Computed values

gas-phase protolysis MoO2(acac)2 + HI → MoO2(acac)I + Hacac, Hacac: acetylacetone (enol), acac: acetylacetonate | ωB97M-V//ωB97X-D3(BJ) | Eckart tunneling factor at the highest transition state (100 °C): 1 | Eckart tunneling factor at the highest transition state (200 °C): 1 | Eckart tunneling factor at the highest transition state (300 °C): 1 | Eckart tunneling factor at the highest transition state (400 °C): 1
gas-phase protolysis MoH2(EtCp)2 + HI → MoH2(EtCp)I + EtCpH, EtCpH: 1-ethylcyclopentadiene | ωB97M-V//ωB97X-D3(BJ) | Eckart tunneling factor at the highest transition state (100 °C): 1 | Eckart tunneling factor at the highest transition state (200 °C): 1 | Eckart tunneling factor at the highest transition state (300 °C): 1 | Eckart tunneling factor at the highest transition state (400 °C): 1
gas-phase protolysis Cu(P(CH3)3)Cp + HCOOH → Cu(P(CH3)3)(HCOO) + CpH | ωB97M-V//ωB97X-D3(BJ) | Eckart tunneling factor at the highest transition state (100 °C): 2.8 | Eckart tunneling factor at the highest transition state (200 °C): 2 | Eckart tunneling factor at the highest transition state (300 °C): 1.6 | Eckart tunneling factor at the highest transition state (400 °C): 1.4
the gas-phase abstraction Si(OCH3)4 + OH → Si(OCH2)(OCH3)3 + H2O | ωB97M-V//ωB97X-D3(BJ) | Eckart tunneling factor at the highest transition state (100 °C): 1 | Eckart tunneling factor at the highest transition state (200 °C): 1 | Eckart tunneling factor at the highest transition state (300 °C): 1 | Eckart tunneling factor at the highest transition state (400 °C): 1
homogeneous gas-phase protolytic reaction between IrF₆ and CH₃CH₂OH producing Ir(CH₃CH₂O)F₅ and HF | ωB97M-V//ωB97X-D3(BJ) | Eckart tunneling factor at the highest transition state (100 °C): 1 | Eckart tunneling factor at the highest transition state (200 °C): 1 | Eckart tunneling factor at the highest transition state (300 °C): 1 | Eckart tunneling factor at the highest transition state (400 °C): 1
homogeneous gas-phase protolytic reaction between W(CH₃O)₂F₄ and CH₃OH producing W(CH₃O)₃F₃ and HF | ωB97M-V//ωB97X-D3(BJ) | Eckart tunneling factor at the highest transition state (100 °C): 1.1 | Eckart tunneling factor at the highest transition state (200 °C): 1 | Eckart tunneling factor at the highest transition state (300 °C): 1 | Eckart tunneling factor at the highest transition state (400 °C): 1
gas-phase protolysis TaH3Cp2 + HCOOH → TaH2(HCOO)Cp2 + H2 | ωB97M-V//ωB97X-D3(BJ) | Eckart tunneling factor at the highest transition state (100 °C): 1.3 | Eckart tunneling factor at the highest transition state (200 °C): 1.2 | Eckart tunneling factor at the highest transition state (300 °C): 1.1 | Eckart tunneling factor at the highest transition state (400 °C): 1.1
homogeneous gas-phase protolytic reaction between Ta(CH₃)₃Cl₂ and CH₃SH producing Ta(CH₃S)(CH₃)₃Cl and HCl | ωB97M-V//ωB97X-D3(BJ) | Eckart tunneling factor at the highest transition state (100 °C): 1 | Eckart tunneling factor at the highest transition state (200 °C): 1 | Eckart tunneling factor at the highest transition state (300 °C): 1 | Eckart tunneling factor at the highest transition state (400 °C): 1
vapor-phase ligand metathesis of WBr₅ with Al(CH₃)₃ giving W(CH₃)Br₄ and Al(CH₃)₂Br | ωB97M-V//ωB97X-D3(BJ) (ωB97X-V for some structures) | Eckart tunneling factor at the highest transition state (100 °C): 1 | Eckart tunneling factor at the highest transition state (200 °C): 1 | Eckart tunneling factor at the highest transition state (300 °C): 1 | Eckart tunneling factor at the highest transition state (400 °C): 1
the gas-phase protolysis Rh(hfac)(CO)2 + HCOOH → Rh(HCOO)(CO)2 + Hhfac, Hhfac: hexafluoroacetylacetone (enol), hfac: hexafluoroacetylacetonate | ωB97M-V//ωB97X-D3(BJ) | Eckart tunneling factor at the highest transition state (100 °C): 1 | Eckart tunneling factor at the highest transition state (200 °C): 1 | Eckart tunneling factor at the highest transition state (300 °C): 1 | Eckart tunneling factor at the highest transition state (400 °C): 1
gas-phase protolysis Rh(EtCp)(cod) + HCOOH → Rh(HCOO)(cod) + EtCpH, EtCpH: 1-ethylcyclopentadiene, cod: 1,5-cyclooctadiene | ωB97M-V//ωB97X-D3(BJ) | Eckart tunneling factor at the highest transition state (100 °C): 4.5 | Eckart tunneling factor at the highest transition state (200 °C): 2.5 | Eckart tunneling factor at the highest transition state (300 °C): 1.8 | Eckart tunneling factor at the highest transition state (400 °C): 1.6
gas-phase abstraction Ru(Me-amd)2(CO)2 + OH → Ru(CH3NC(CH2)NCH3)(Me-amd)(CO)2 + H2O, Me-amd: N,N'-dimethylacetamidinate | ωB97M-V//ωB97X-D3(BJ) | Eckart tunneling factor at the highest transition state (100 °C): 1.4 | Eckart tunneling factor at the highest transition state (200 °C): 1.2 | Eckart tunneling factor at the highest transition state (300 °C): 1.2 | Eckart tunneling factor at the highest transition state (400 °C): 1.1
the gas-phase protolysis MnCp2 + CH3CH2OH → Mn(CH3CH2O)Cp + CpH | ωB97M-V//ωB97X-D3(BJ) | Eckart tunneling factor at the highest transition state (100 °C): 1 | Eckart tunneling factor at the highest transition state (200 °C): 1 | Eckart tunneling factor at the highest transition state (300 °C): 1 | Eckart tunneling factor at the highest transition state (400 °C): 1
vapor-phase ligand metathesis of HfH₂Cl₂ with SiH₄ giving HfH₃Cl and SiH₃Cl | ωB97M-V//ωB97X-D3(BJ) | Eckart tunneling factor at the highest transition state (100 °C): 1 | Eckart tunneling factor at the highest transition state (200 °C): 1 | Eckart tunneling factor at the highest transition state (300 °C): 1 | Eckart tunneling factor at the highest transition state (400 °C): 1
gas-phase oxidative addition Ru(cymene) + CH3OH → RuH(cymene)(CH3O), cymene: p-cymene | ωB97M-V//ωB97X-D3(BJ) (ωB97X-V for some structures) | Eckart tunneling factor at the highest transition state (100 °C, singlet path): 1 | Eckart tunneling factor at the highest transition state (200 °C, singlet path): 1 | Eckart tunneling factor at the highest transition state (300 °C, singlet path): 1 | Eckart tunneling factor at the highest transition state (400 °C, singlet path): 1
the gas-phase protolysis AlH(CH3)2 + HN(CH3)2 → Al(N(CH3)2)(CH3)2 + H2 | ωB97M-V//ωB97X-D3(BJ) | Eckart tunneling factor at the highest transition state (100 °C): 1 | Eckart tunneling factor at the highest transition state (200 °C): 1 | Eckart tunneling factor at the highest transition state (300 °C): 1 | Eckart tunneling factor at the highest transition state (400 °C): 1